Simulation summary

fcc-Rh(111)/hcp-Ti(0001)/fcc-Rh(111) with a 7-atomic-layer Ti film, lowest layer named first, shared in-plane supercell holding 16:13:16 surface cells, peak strain 1%, angle between close-packed rows across the lower interface 14°, across the upper 14°, metal on the two sides in twinned orientations
functional: r2SCAN meta-GGA
remark: an idealized interface
interlayer distance between Ti and the upper Rh: 2.10 Å
smallest Ti–Rh nearest-neighbor distance at the interface with the upper Rh: 2.28 Å

hcp Ru(0001) / 7 atomic planes of N-terminated rock-salt TiN(111) / fcc Rh(111) junction, bottom/middle/top, surface cell ratio 9:7:9, ε_max = 1.4%, in-plane rotation of close-packed rows between adjacent crystals 19° (lower interface), 19° (upper interface)
functional: r2SCAN meta-GGA
remark: an idealized interface
interlayer spacing between the TiN and the upper Rh: 1.82 Å
d_min(N-Rh) between the TiN and the top Rh: 1.99 Å
d_min(Ti-Rh) between the TiN and the top Rh: 2.82 Å

Ru(0001)/TiN(111)/Ru(0001) junction with an 3-atomic-plane, N-terminated rock-salt TiN spacer between hcp Ru electrodes, bottom/middle/top, surface cell ratio 9:7:9, ε_max = 1.6%, in-plane rotation of close-packed rows between adjacent crystals 19° (lower interface), 19° (upper interface)
functional: r2SCAN meta-GGA
remark: an idealized interface
interlayer gap between the lower Ru and the TiN: 1.74 Å
shortest interfacial Ru-N distance, bottom Ru to TiN: 2.02 Å
shortest interfacial Ru-Ti distance, bottom Ru to TiN: 2.87 Å

Mo(110)/TaN(001)/Mo(110) stack (bcc Mo, 4 atomic planes of rocksalt TaN), bottom/middle/top, surface cell ratio 7:5:7, ε_max = 0.9%, in-plane rotation of close-packed rows between adjacent crystals 9° (lower interface), 9° (upper interface)
functional: r2SCAN meta-GGA
remark: an idealized interface
interlayer gap between the lower Mo and the TaN: 2.51 Å
shortest interfacial Mo-N distance, bottom Mo to TaN: 2.28 Å
shortest interfacial Mo-Ta distance, bottom Mo to TaN: 2.53 Å

fcc Ir(111) / 4 atomic planes of W2N (fcc metal with ordered N in half of its octahedral holes)(001) / fcc Ir(111) junction, bottom-up layer order, 15:5:15 surface meshes in the common cell, largest strain 2.8%, in-plane misorientation of close-packed rows 4° between layers 1 and 2 and 4° between layers 2 and 3, crystal axes of the two leads aligned
functional: r2SCAN meta-GGA
remark: an idealized interface; a layer is distorted or partly rebuilt
interlayer gap between the lower Ir and the W2N: 2.44 Å
shortest interfacial Ir-N distance, bottom Ir to W2N: 2.82 Å
shortest interfacial Ir-W distance, bottom Ir to W2N: 2.45 Å

CsCl-type NiAl(110) / one sheet of h-BN / CsCl-type NiAl(110) junction, listed from the bottom up, matched at 9:20:9 surface cells, strained by up to 1.6%, each crystal's close-packed rows turned from the last one's by 14° then 14°, taking the sheet's zigzag rows
functional: r2SCAN+rVV10
remark: an idealized interface; a lower structure may exist
interlayer spacing (between the lower NiAl and the h-BN): 3.59 Å
shortest Al-B distance (between the lower NiAl and the h-BN): 3.56 Å
shortest Al-N distance (between the lower NiAl and the h-BN): 3.48 Å
shortest Ni-B distance (between the lower NiAl and the h-BN): 3.67 Å
shortest Ni-N distance (between the lower NiAl and the h-BN): 3.67 Å

fcc Ir(111) / one sheet of h-BN / fcc Ir(111) junction, listed from the bottom up, matched at 13:16:13 surface cells, strained by up to 1.2%, each crystal's close-packed rows turned from the last one's by 14° then 14°, the two leads twinned, taking the sheet's zigzag rows
functional: r2SCAN+rVV10
remark: an idealized interface
interlayer spacing (between the h-BN and the upper Ir): 3.26 Å
shortest B-Ir distance (between the h-BN and the upper Ir): 3.23 Å
shortest N-Ir distance (between the h-BN and the upper Ir): 3.05 Å

L12 Al3Sc(111) / 2 atomic planes of rock-salt TiN(001) / L12 Al3Sc(111) junction, layer sequence from the bottom, lattice-matched with 3:10:3 surface cells, maximum strain of 2.3%, close-packed rows unrotated, leads aligned with each other
functional: r2SCAN meta-GGA
remark: an idealized interface
interlayer spacing at the TiN/top Al3Sc interface: 2.58 Å
closest N-Al approach between the TiN and the upper Al3Sc: 2.12 Å
closest N-Sc approach between the TiN and the upper Al3Sc: 2.38 Å
closest Ti-Al approach between the TiN and the upper Al3Sc: 2.78 Å
closest Ti-Sc approach between the TiN and the upper Al3Sc: 3.04 Å

bcc Mo(110) / 4 atomic planes of bcc Ta(110) / fcc Cu(111) junction, bottom/middle/top, surface cell ratio 7:7:9, ε_max = 3.9%, in-plane rotation of close-packed rows between adjacent crystals 0° (lower interface), 6° (upper interface)
functional: r2SCAN meta-GGA
remark: an idealized interface
interlayer distance between Ta and the upper Cu: 2.31 Å
smallest Ta–Cu nearest-neighbor distance at the interface with the upper Cu: 2.69 Å

fcc Cu(111) / bcc Mo(110) junction, stack order bottom → top, 11:9 coincidence-lattice match, strained by at most 1%, twist angle 5° between consecutive crystals' close-packed rows
functional: r2SCAN meta-GGA
remark: an idealized interface
interplanar spacing across the interface between the lower Cu and upper Mo crystals: 2.26 Å
shortest Cu–Mo distance across the interface between the lower Cu and upper Mo slabs: 2.64 Å

11 atomic layers of N-terminated rocksalt TiN(111) between CsCl-type RuAl(110) leads, bottom/middle/top, surface cell ratio 6:10:6, ε_max = 1.6%, in-plane rotation of close-packed rows between adjacent crystals 19° (lower interface), 19° (upper interface)
functional: r2SCAN meta-GGA
remark: an idealized interface
interlayer spacing at the TiN/top RuAl interface: 1.66 Å
closest N-Al approach between the TiN and the upper RuAl: 1.90 Å
closest N-Ru approach between the TiN and the upper RuAl: 1.92 Å
closest Ti-Al approach between the TiN and the upper RuAl: 2.89 Å
closest Ti-Ru approach between the TiN and the upper RuAl: 2.65 Å

MnP-type NiSi(010) / 4 atomic planes of rock-salt TiN(001) / MnP-type NiSi(010) junction, bottom/middle/top, surface cell ratio 5:16:5, ε_max = 3%, in-plane rotation of close-packed rows between adjacent crystals 3° (lower interface), 3° (upper interface)
functional: r2SCAN meta-GGA
remark: an idealized interface; a lower structure may exist
layer spacing where the lower NiSi slab meets TiN: 2.33 Å
nearest-neighbor Si-N distance (shortest) across the lower TiN/NiSi interface: 1.77 Å
nearest-neighbor Si-Ti distance (shortest) across the lower TiN/NiSi interface: 2.59 Å
nearest-neighbor Ni-N distance (shortest) across the lower TiN/NiSi interface: 1.89 Å
nearest-neighbor Ni-Ti distance (shortest) across the lower TiN/NiSi interface: 2.65 Å

fcc Cu(111) / 1 atomic plane of rock-salt TiN(001) / fcc Cu(111) junction, bottom-up layer order, 5:3:5 surface meshes in the common cell, largest strain 2.3%, in-plane misorientation of close-packed rows 14° between layers 1 and 2 and 14° between layers 2 and 3, crystal axes of the two leads aligned
functional: r2SCAN meta-GGA
remark: an idealized interface
interlayer spacing between the TiN and the upper Cu: 2.33 Å
d_min(N-Cu) between the TiN and the top Cu: 2.09 Å
d_min(Ti-Cu) between the TiN and the top Cu: 2.55 Å

Al-terminated θ-CuAl2(110) / C54 TiSi2(001) junction, listed from the bottom up, strained by up to 1.4%, each crystal's close-packed rows turned from the last one's by 1°, with a the shortest axis and c the longest
functional: r2SCAN meta-GGA
remark: an idealized interface; a lower structure may exist
interlayer spacing (between the lower CuAl2 and the upper TiSi2): 1.94 Å
minimum Al–Si separation between the underlying CuAl2 and the overlying TiSi2: 2.49 Å
minimum Al–Ti separation between the underlying CuAl2 and the overlying TiSi2: 2.91 Å
minimum Cu–Si separation between the underlying CuAl2 and the overlying TiSi2: 2.43 Å
minimum Cu–Ti separation between the underlying CuAl2 and the overlying TiSi2: 2.97 Å

CsCl-type IrAl(110) / 4 atomic planes of hcp Ru(0001) / CsCl-type IrAl(110) junction, bottom layer first, 5, 10 and 5 surface cells matched in that order, strain at most 3.2%, close-packed rows parallel
functional: r2SCAN meta-GGA
remark: an idealized interface
interlayer spacing (between the Ru and the upper IrAl): 2.27 Å
minimum Ru–Al separation between Ru and the overlying IrAl: 2.56 Å
minimum Ru–Ir separation between Ru and the overlying IrAl: 2.67 Å

7 atomic layers of Ta-terminated rocksalt TaN(111) between CsCl-type RuSi(110) leads, bottom/middle/top, surface cell ratio 8:11:8, ε_max = 3.6%, in-plane rotation of close-packed rows between adjacent crystals 8° (lower interface), 8° (upper interface)
functional: r2SCAN meta-GGA
remark: an idealized interface
layer spacing where the lower RuSi slab meets TaN: 2.29 Å
nearest-neighbor Si-N distance (shortest) across the lower TaN/RuSi interface: 3.44 Å
nearest-neighbor Si-Ta distance (shortest) across the lower TaN/RuSi interface: 2.46 Å
nearest-neighbor Ru-N distance (shortest) across the lower TaN/RuSi interface: 3.64 Å
nearest-neighbor Ru-Ta distance (shortest) across the lower TaN/RuSi interface: 2.51 Å

CsCl-type RuSi(110) / 4 atomic planes of hcp Ru(0001) / CsCl-type RuSi(110) junction, bottom layer first, 8, 15 and 8 surface cells matched in that order, strain at most 1.1%, close-packed rows parallel
functional: r2SCAN meta-GGA
remark: an idealized interface
interlayer spacing (between the lower RuSi and the Ru): 2.20 Å
Si–Ru distance of closest approach between the Ru interlayer and the RuSi beneath it: 2.43 Å
shortest Ru-Ru distance (between the lower RuSi and the Ru): 2.66 Å

bcc W(110) / 1 atomic plane of hcp Ti(0001) / bcc W(110) junction, bottom layer first, 15, 14 and 15 surface cells matched in that order, strain at most 1.3%, close-packed rows parallel
functional: r2SCAN meta-GGA
remark: an idealized interface; a layer is distorted or partly rebuilt
interlayer distance between Ti and the upper W: 2.26 Å
smallest Ti–W nearest-neighbor distance at the interface with the upper W: 2.69 Å

Cu/TaN/Cu via interface, fcc Cu(111) on both sides, with 15 atomic planes of Ta-terminated rock-salt TaN(111), lowest layer named first, shared in-plane supercell holding 13:9:13 surface cells, peak strain 1.5%, angle between close-packed rows across the lower interface 14°, across the upper 14°, metal on the two sides in twinned orientations
functional: r2SCAN meta-GGA
remark: an idealized interface
interlayer spacing between the TaN and the upper Cu: 2.11 Å
d_min(N-Cu) between the TaN and the top Cu: 3.34 Å
d_min(Ta-Cu) between the TaN and the top Cu: 2.56 Å

Mo(110)/TaC(001)/Mo(110) stack (bcc Mo, 4 atomic planes of rocksalt TaC), bottom/middle/top, surface cell ratio 7:5:7, ε_max = 0.8%, in-plane rotation of close-packed rows between adjacent crystals 9° (lower interface), 9° (upper interface)
functional: r2SCAN meta-GGA
remark: an idealized interface
interlayer spacing between the TaC and the upper Mo: 2.18 Å
d_min(C-Mo) between the TaC and the top Mo: 2.14 Å
d_min(Ta-Mo) between the TaC and the top Mo: 2.63 Å

hcp Ru(0001) / B20 PtAl(001) junction, stack order bottom → top, 15:4 coincidence-lattice match, strained by at most 1%, twist angle 7° between consecutive crystals' close-packed rows
functional: r2SCAN meta-GGA
remark: an idealized interface
interlayer distance, lower Ru to upper PtAl: 2.51 Å
d_min(Ru–Al) across the lower Ru/upper PtAl interface: 2.44 Å
d_min(Ru–Pt) across the lower Ru/upper PtAl interface: 2.51 Å

the fcc Cu(111) / 1 atomic plane of bcc Ta(110) / fcc Cu(111) junction, listed from the bottom up, matched at 14:10:14 surface cells, strained by up to 2.1%, each crystal's close-packed rows turned from the last one's by 9° then 9°, the two leads aligned
functional: r2SCAN meta-GGA
remark: an idealized interface; a layer is distorted or partly rebuilt; a lower structure may exist
interlayer distance between Ta and the upper Cu: 2.28 Å
smallest Ta–Cu nearest-neighbor distance at the interface with the upper Cu: 2.60 Å

fcc Cu(111) / one sheet of 2H-TaS2 / fcc Cu(111) junction, listed from the bottom up, matched at 12:7:12 surface cells, strained by up to 0.4%, each crystal's close-packed rows turned from the last one's by 11° then 11°, the two leads aligned, taking the sheet's zigzag rows
functional: r2SCAN+rVV10
remark: an idealized interface
interlayer spacing (between the 2H-TaS2 and the upper Cu): 2.20 Å
shortest S-Cu distance (between the 2H-TaS2 and the upper Cu): 2.27 Å
shortest Ta-Cu distance (between the 2H-TaS2 and the upper Cu): 3.75 Å

fcc Cu(111) / Sc-terminated C15 Al2Sc(111) junction, layers bottom-up, 4:1 surface cells, max. strain 2.8%, close-packed directions parallel
functional: r2SCAN meta-GGA
remark: an idealized interface
interlayer distance, lower Cu to upper Al2Sc: 1.17 Å
d_min(Cu–Al) across the lower Cu/upper Al2Sc interface: 2.43 Å
d_min(Cu–Sc) across the lower Cu/upper Al2Sc interface: 2.85 Å

Si-terminated fluorite CoSi2(111) / 7 atomic planes of Ta-terminated rock-salt TaN(111) / Si-terminated fluorite CoSi2(111) junction, bottom-up layer order, 9:13:9 surface meshes in the common cell, largest strain 0.4%, in-plane misorientation of close-packed rows 14° between layers 1 and 2 and 14° between layers 2 and 3, crystal axes of the two leads aligned
functional: r2SCAN meta-GGA
remark: an idealized interface; a lower structure may exist
interlayer spacing at the TaN/top CoSi2 interface: 1.97 Å
closest N-Si approach between the TaN and the upper CoSi2: 3.23 Å
closest N-Co approach between the TaN and the upper CoSi2: 3.32 Å
closest Ta-Si approach between the TaN and the upper CoSi2: 2.43 Å
closest Ta-Co approach between the TaN and the upper CoSi2: 2.70 Å

fcc Ir(111) / 7 atomic planes of N-terminated WC-type TaN(0001) / fcc Ir(111) junction, lowest layer named first, shared in-plane supercell holding 16:13:16 surface cells, peak strain 1.8%, angle between close-packed rows across the lower interface 14°, across the upper 14°, metal on the two sides in twinned orientations
functional: r2SCAN meta-GGA
remark: an idealized interface
interlayer spacing between the TaN and the upper Ir: 1.84 Å
d_min(N-Ir) between the TaN and the top Ir: 1.97 Å
d_min(Ta-Ir) between the TaN and the top Ir: 2.99 Å

the fcc Cu(111) / 4 atomic planes of fcc Rh(111) / fcc Cu(111) junction, listed from the bottom up, strained by up to 3.9%, close-packed rows parallel, the two leads aligned
functional: r2SCAN meta-GGA
remark: an idealized interface
interlayer distance between Rh and the upper Cu: 2.17 Å
smallest Rh–Cu nearest-neighbor distance at the interface with the upper Cu: 2.63 Å

metal/barrier/metal stack of fcc Ir(111), 4 atomic planes of NaCl-structure TaC(001), and fcc Ir(111), bottom-up layer order, 15:10:15 surface meshes in the common cell, largest strain 2.4%, in-plane misorientation of close-packed rows 4° between layers 1 and 2 and 4° between layers 2 and 3, crystal axes of the two leads aligned
functional: r2SCAN meta-GGA
remark: an idealized interface
interlayer gap between the lower Ir and the TaC: 1.94 Å
shortest interfacial Ir-C distance, bottom Ir to TaC: 2.01 Å
shortest interfacial Ir-Ta distance, bottom Ir to TaC: 2.71 Å

Si-terminated fluorite NiSi2(111) / 7 atomic planes of N-terminated rock-salt TaN(111) / Si-terminated fluorite NiSi2(111) junction, bottom-up layer order, 3:4:3 surface meshes in the common cell, largest strain 3%, in-plane misorientation of close-packed rows 30° between layers 1 and 2 and 30° between layers 2 and 3, crystal axes of the two leads aligned
functional: r2SCAN meta-GGA
remark: an idealized interface
layer spacing where the lower NiSi2 slab meets TaN: 1.57 Å
nearest-neighbor Si-N distance (shortest) across the lower TaN/NiSi2 interface: 1.79 Å
nearest-neighbor Si-Ta distance (shortest) across the lower TaN/NiSi2 interface: 2.69 Å
nearest-neighbor Ni-N distance (shortest) across the lower TaN/NiSi2 interface: 2.64 Å
nearest-neighbor Ni-Ta distance (shortest) across the lower TaN/NiSi2 interface: 2.91 Å

Rh/TiN/Rh via interface, fcc Rh(111) on both sides, with 7 atomic planes of N-terminated rock-salt TiN(111), lowest layer named first, shared in-plane supercell holding 9:7:9 surface cells, peak strain 1.2%, angle between close-packed rows across the lower interface 19°, across the upper 19°, metal on the two sides in twinned orientations
functional: r2SCAN meta-GGA
remark: an idealized interface
interlayer gap between the lower Rh and the TiN: 1.88 Å
shortest interfacial Rh-N distance, bottom Rh to TiN: 1.98 Å
shortest interfacial Rh-Ti distance, bottom Rh to TiN: 2.91 Å

junction formed by inserting 2 atomic layers of (110)-oriented bcc tantalum between two (110) faces of bcc tungsten, bottom-up layer order, up to 2.7% applied strain, close-packed rows parallel
functional: r2SCAN meta-GGA
remark: an idealized interface
interlayer separation d (lower W/Ta): 2.28 Å
min. interfacial d(W-Ta) (bottom W to Ta layer): 2.79 Å

C11b MoSi2(110) / 1 atomic plane of rock-salt TiN(001) / C11b MoSi2(110) junction, bottom/middle/top, surface cell ratio 6:12:6, ε_max = 2.5%, in-plane rotation of close-packed rows between adjacent crystals 3° (lower interface), 3° (upper interface)
functional: r2SCAN meta-GGA
remark: an idealized interface; a layer is distorted or partly rebuilt
interlayer spacing at the TiN/top MoSi2 interface: 2.46 Å
closest N-Si approach between the TiN and the upper MoSi2: 1.82 Å
closest N-Mo approach between the TiN and the upper MoSi2: 2.19 Å
closest Ti-Si approach between the TiN and the upper MoSi2: 2.48 Å
closest Ti-Mo approach between the TiN and the upper MoSi2: 2.77 Å